Calculated properties

- aluminum arsenide, oxygen–vacancy complex (O_As–Vac_Al), defect charge of -2: r²SCAN mean Bader charge per atom for 3 Al atoms lying 2.6 Å from the defect center 2.09 e, mean Bader charge per atom for 3 As atoms lying 3.1 Å from the defect center -1.81 e, mean Bader charge per atom for 4 As atoms lying 3.9 Å from the defect center -1.96 e, mean Bader charge per atom for 5 Al atoms lying 4.2 Å from the defect center 1.96 e, mean Bader charge per atom for 3 As atoms lying 4.8 Å from the defect center -1.99 e
- rhombohedral LaAlO3 [R-3c], N on O's site next to interstitial H, charge 0, atom: Al with 5 O at 1.88 to 1.93 Å and 1 N at 1.96 Å, 2.0 Å from the defect: r²SCAN net Bader charge on Al in the ground state 2.51 e, change in Al Bader charge relative to the perfect crystal -0.01 e
- an extra Al atom in amorphous HfAl2O5, charge +3, mean over cells' lowest sites: r²SCAN (remark: a learned potential made the glass) net atomic charge of Al from Bader analysis 2.58 e, total magnetization 0.0 Bohr magnetons
- hexagonal cadmium selenide [P63mc], aluminum on a cadmium site at an I2-type (0001) stacking fault, defect charge of +1: r2SCAN (VASP) Bader charge on Al at the site closest to the fault plane 2.2 e, minimum Al–Se separation for the site nearest the fault plane 2.427 angstrom, off-center displacement of Al at the site closest to the fault plane 0.01 angstrom, Q_Bader(Al), far from the fault 2.2 e, shortest Al–Se bond length far from the fault 2.431 angstrom, Al off-site displacement (far from the fault plane) 0.00 angstrom